PET-OMat-S (machine-learned potential) predicts that monoclinic In4AuAlAs5P (Cm) (remark: without LO-TO splitting) has a top optical phonon of 324 cm-1.